Computed values

FeB-type TiSi (Pnma), -3.6% uniaxial strain along [010] / SevenNet-0 (machine-learned potential) / total energy per atom referenced to zero strain: 5.935 meV/atom / σ_uniaxial (tensile > 0): -3.349 GPa